First-principles data

Experiment gives Mo (Im-3m) a Poisson's ratio of 0.307, a longitudinal speed of sound of 6475 m/s (293 K), a transverse speed of sound of 3350 m/s (298 K) and a Debye temperature of 470 K (bcc (β), calorimetric, low-temperature specific heat).
Q: What does r2SCAN meta-GGA give for Mo (Im-3m)?
A: The Poisson's ratio (Hill) is 0.297, the v_L (polycrystal) is 6.591 km/s, the shear sound speed (polycrystalline) is 3.542 km/s and the Debye temperature from elastic constants is 470.8 K.

Q: What does r2SCAN meta-GGA give for Ba2Ca2Mg3Cd (Cmm2) (2 + 2 superlattice)?
A: The Ca–neighbour distance averaged over the 8 closest atoms is 3.478 Å.

Task: estimate the HSE06 hybrid DFT result for SnPbSb2O4ICl (Cm) (superlattice period 2 + 2) (remark: doubtful: the result may have an error that comes from the set-up or the analysis).
Answer: conduction-band effective mass 0.41 m₀

Task: estimate the SCAN+rVV10 result for ZnCd5S2Te4 (P3m1).
Answer: calculated E_g 0.46 eV